Computed values

Task: estimate the r2SCAN + Boltzmann transport with electron-phonon scattering result for NbRh3 in P63/mmc (remark: this method missed its lab check).
Answer: phonon-limited electrical resistivity along a at 295 K 11.1 μΩ·cm, c-axis phonon-limited resistivity at 295 K 10.1 μΩ·cm, electron-phonon resistivity ρ_e-ph at 295 K (inverse of the orientationally averaged conductivity) 10.8 μΩ·cm and EMFP at 295 K (ρλ product / phonon-limited resistivity) 8.61 nm

Task: estimate the r2SCAN + Boltzmann transport with electron-phonon scattering result for LiPd₂Tl in I4/mmm, no. 139 (remark: this method missed its lab check).
Answer: phonon-limited electrical resistivity along a at 295 K 8.02 μΩ·cm, c-axis phonon-limited resistivity at 295 K 3.06 μΩ·cm, electron-phonon resistivity ρ_e-ph at 295 K (inverse of the orientationally averaged conductivity) 5.20 μΩ·cm and EMFP at 295 K (ρλ product / phonon-limited resistivity) 23.0 nm

Task: estimate the r2SCAN + Boltzmann transport with electron-phonon scattering result for D022 Al₃Hf in I4/mmm, no. 139 (remark: this method missed its lab check).
Answer: phonon-limited electrical resistivity along a at 295 K 9.09 μΩ·cm, c-axis phonon-limited resistivity at 295 K 9.86 μΩ·cm, electron-phonon resistivity ρ_e-ph at 295 K (inverse of the orientationally averaged conductivity) 9.34 μΩ·cm and EMFP at 295 K (ρλ product / phonon-limited resistivity) 16.3 nm

Q: What does RPBE + Boltzmann transport give for L12 Ga₃Sc in Pm-3m, no. 221 (remark: the same calculation in r2SCAN missed its lab check)?
A: The intrinsic (phonon-limited) resistivity ρ at 295 K is 14.1 μΩ·cm, the intrinsic (phonon-limited) resistivity ρ at 373 K is 17.9 μΩ·cm and the intrinsic (phonon-limited) resistivity ρ at 673 K is 31.8 μΩ·cm.